a-InGaZnO4 at a low density of 4.75 g/cm³, H atom (neighbours Ga at 1.56 Å (which has 3 O); nearest O at 2.70 and 2.84 Å) at an O vacancy holding one H (charge 0; as H on metal; the missing O was bonded to 2 In and 1 Ga; nearest metals Ga at 1.7 Å, In at 2.7 Å, Zn at 3.3 Å, Ga at 3.3 Å and In at 3.4 Å) by r²SCAN (remark: a learned potential made the glass) => integrated s spin density within the atom's PAW sphere 0.001 electrons
amorphous 1:1:2 indium-gallium-zinc oxide, In atom (neighbours O at 2.03, 2.05, 2.06, 2.17 and 2.37 Å; nearest metal Zn at 3.23 Å; 3.92 Å from the defect) at an O vacancy (charge +1; the missing O was bonded to 1 In, 1 Ga and 2 Zn; nearest metals Zn at 2.2 Å, Ga at 2.3 Å, In at 2.5 Å, Zn at 2.7 Å and Zn at 2.9 Å) by r²SCAN (remark: a learned potential made the glass; this form is never the stable one in HSE06) => integrated s spin density within the atom's PAW sphere 0.002 electrons, p spin population ρp inside the atom's PAW sphere -0.001 electrons, d contribution to the atomic spin moment inside the PAW sphere 0.002 electrons
amorphous In-Ga mixed oxide with a molar In-to-Ga ratio of 1:1, O atom (neighbours Ga at 1.84 Å (which has 4 O), Ga at 1.87 Å (4 O), In at 2.16 Å (5 O); 2.34 Å from the defect) at interstitial H (charge 0; as H on metal; nearest metals Ga at 1.9 Å, Ga at 2.5 Å, In at 2.7 Å, Ga at 2.7 Å and In at 2.7 Å) by HSE06 on r2SCAN geometries (remark: a learned potential made the glass; this form is never the stable one in HSE06) => integrated s spin density within the atom's PAW sphere 0.004 electrons, p spin population ρp inside the atom's PAW sphere 0.054 electrons
amorphous 1:3:6 indium-gallium-zinc oxide, O atom (neighbours Ga at 1.90 Å (which has 3 O), Ga at 1.91 Å (4 O), Zn at 2.03 Å (4 O), Zn at 2.36 Å (4 O); 2.59 Å from the defect) at an O vacancy (charge +1; the missing O was bonded to 2 Ga and 1 Zn; nearest metals Ga at 1.7 Å, Ga at 1.7 Å, Zn at 2.0 Å, Zn at 3.1 Å and Zn at 3.5 Å) by r²SCAN (remark: a learned potential made the glass; this form is never the stable one in HSE06) => integrated s spin density within the atom's PAW sphere 0.009 electrons, p spin population ρp inside the atom's PAW sphere 0.039 electrons
amorphous Ga-Zn mixed oxide with a molar Ga-to-Zn ratio of 1:1, O atom (neighbours Zn at 1.97 Å (which has 4 O), Ga at 1.99 Å (3 O), Ga at 2.01 Å (4 O), Zn at 2.11 Å (4 O); 4.8 Å from the defect) at an O vacancy holding one H (charge 0; as H on metal; the missing O was bonded to 2 Ga and 1 Zn; nearest metals Ga at 1.8 Å, Zn at 2.0 Å, Ga at 2.9 Å, Zn at 3.0 Å and Zn at 3.1 Å) by r²SCAN (remark: a learned potential made the glass; this form is never the stable one in HSE06) => integrated s spin density within the atom's PAW sphere 0.008 electrons, p spin population ρp inside the atom's PAW sphere 0.055 electrons
amorphous 1:2:1 indium-gallium-zinc oxide, Zn atom (neighbours O at 1.86, 1.87 and 1.94 Å; nearest metal Zn at 2.78 Å; 2.64 Å from the defect) at interstitial H (charge 0; as H on metal; nearest metals Zn at 1.7 Å, Zn at 2.6 Å, Ga at 2.9 Å, Ga at 3.2 Å and Zn at 3.3 Å) by r²SCAN (remark: a learned potential made the glass; the structure isn't a minimum in HSE06; this form is never the stable one in HSE06) => integrated s spin density within the atom's PAW sphere -0.004 electrons, p spin population ρp inside the atom's PAW sphere -0.004 electrons, d contribution to the atomic spin moment inside the PAW sphere 0.003 electrons